fluorite-type iridium(IV) oxide by LDA -> density of electronic states g(E) within roughly 0.2 eV on either side of the Fermi level 0.468 states/eV per atom, mean carrier speed at the Fermi energy 4.607 10⁵ m/s
tetragonal TiCuTlN2 in P-4m2, no. 115 by GGA-PBEsol -> density of electronic states g(E) within roughly 0.2 eV on either side of the Fermi level 0.208 states/eV per atom
orthorhombic PdCoF4 in Cmmm, no. 65, (001)-plane biaxial strain: +0.5% by GGA-PBE -> density of electronic states g(E) within roughly 0.2 eV on either side of the Fermi level 0.614 states/eV per atom, spin polarization near E_F -9.07 %, maximum site-projected spin moment 2.540 μ_B, energy difference ΔE with respect to the unstrained lattice -20.02 meV/atom, avg. in-plane stress (+ = tension) 0.445 GPa
monoclinic TiHfC2 in C2/m, no. 12, (100)-plane biaxial strain: +3.6% by r²SCAN -> density of electronic states g(E) within roughly 0.2 eV on either side of the Fermi level 0.137 states/eV per atom, avg. in-plane stress (+ = tension) 17.54 GPa
tetragonal NbZrPb2O6 in P4/mmm, no. 123, (001)-plane biaxial strain: -1% by r²SCAN -> density of electronic states g(E) within roughly 0.2 eV on either side of the Fermi level 0.434 states/eV per atom, energy difference ΔE with respect to the unstrained lattice 3.392 meV/atom, avg. in-plane stress (+ = tension) -3.837 GPa
tetragonal ZnAuMn2 in P4/mmm, no. 123, +2.25% uniaxial deformation along [110], cell otherwise fixed by WC (remark: not the ground state) -> density of electronic states g(E) within roughly 0.2 eV on either side of the Fermi level 0.559 states/eV per atom, mean carrier speed at the Fermi energy 4.837 10⁵ m/s, spin polarization near E_F -41.56 %, maximum site-projected spin moment 3.800 μ_B
Pd4AuAgSn4 in Pm by LDA -> density of electronic states g(E) within roughly 0.2 eV on either side of the Fermi level 0.343 states/eV per atom
Ga2AsBi in P-4m2, at 1 GPa by optB86b-vdW -> density of electronic states g(E) within roughly 0.2 eV on either side of the Fermi level 0.421 states/eV per atom, mean carrier speed at the Fermi energy 9.911 10⁵ m/s
hexagonal Mg3Sr in P63/mmc, no. 194 by GGA-PBE -> density of electronic states g(E) within roughly 0.2 eV on either side of the Fermi level 0.728 states/eV per atom
LaLi in Pm-3m, on the lattice of LaMg by GGA-PBEsol -> density of electronic states g(E) within roughly 0.2 eV on either side of the Fermi level 1.696 states/eV per atom, mean carrier speed at the Fermi energy 3.284 10⁵ m/s
orthorhombic TiZrGe2 in Pmn21, no. 31, fixed ZrTiSi2 cell by vdW-DF-C09 -> density of electronic states g(E) within roughly 0.2 eV on either side of the Fermi level 0.258 states/eV per atom
trigonal SbNbP2Cl2 in P3m1, no. 156 by vdW-DF-C09 -> density of electronic states g(E) within roughly 0.2 eV on either side of the Fermi level 0.533 states/eV per atom
Ni in Fm-3m by GGA-PBEsol -> density of electronic states g(E) within roughly 0.2 eV on either side of the Fermi level 1.630 states/eV per atom, mean carrier speed at the Fermi energy 2.920 10⁵ m/s, spin polarization near E_F -79.17 %, G_VRH 109.9 GPa, E_VRH 284.6 GPa, elastic constant C11 322.6 GPa [measured: shear modulus = 75 GPa (fcc), Young's modulus = 214 GPa (cold drawn), C11 = 245 GPa (fcc)]
hexagonal AgZr2C in P63/mmc, no. 194 by SCAN -> density of electronic states g(E) within roughly 0.2 eV on either side of the Fermi level 0.777 states/eV per atom
rhombohedral titanium(III) oxyfluoride in R-3m, no. 166 by AM05 -> density of electronic states g(E) within roughly 0.2 eV on either side of the Fermi level 0.741 states/eV per atom, spin polarization near E_F 91.87 %, maximum site-projected spin moment 0.915 μ_B
hexagonal WNbS2Te2 in P-6m2, no. 187 by LDA -> density of electronic states g(E) within roughly 0.2 eV on either side of the Fermi level 0.763 states/eV per atom
hexagonal molybdenum monophosphide in P-6m2, no. 187, (0001)-plane biaxial strain: +3.6% by GGA-PBE -> density of electronic states g(E) within roughly 0.2 eV on either side of the Fermi level 0.529 states/eV per atom, mean carrier speed at the Fermi energy 4.914 10⁵ m/s, energy difference ΔE with respect to the unstrained lattice 40.24 meV/atom, avg. in-plane stress (+ = tension) 11.63 GPa
hexagonal NbTaN2 in P-6m2, no. 187, (0001)-plane biaxial strain: -2% by GGA-PBE -> density of electronic states g(E) within roughly 0.2 eV on either side of the Fermi level 0.180 states/eV per atom, mean carrier speed at the Fermi energy 3.954 10⁵ m/s, energy difference ΔE with respect to the unstrained lattice 21.47 meV/atom, avg. in-plane stress (+ = tension) -16.15 GPa
monoclinic Ti3Ge3S2O2 in C2, no. 5 by LDA -> density of electronic states g(E) within roughly 0.2 eV on either side of the Fermi level 0.607 states/eV per atom
trigonal Hf3Se4Te2 in P-3m1, no. 164 by LDA -> density of electronic states g(E) within roughly 0.2 eV on either side of the Fermi level 0.193 states/eV per atom
hexagonal Sn2Fe3Mn3 in P-6m2, no. 187 by LAK -> density of electronic states g(E) within roughly 0.2 eV on either side of the Fermi level 0.726 states/eV per atom, spin polarization near E_F -32.19 %, maximum site-projected spin moment 3.153 μ_B
tetragonal Al7Cd in P4/mmm, no. 123 by GGA-PBEsol -> density of electronic states g(E) within roughly 0.2 eV on either side of the Fermi level 0.420 states/eV per atom
trigonal PbGeCS in P3m1, no. 156, (0001)-plane biaxial strain: -1.5% by PBEsol+D3(BJ) (remark: doubtful) -> density of electronic states g(E) within roughly 0.2 eV on either side of the Fermi level 0.141 states/eV per atom
orthorhombic TiHfN2 in Pmmn, no. 59 by GGA-PBEsol -> density of electronic states g(E) within roughly 0.2 eV on either side of the Fermi level 0.357 states/eV per atom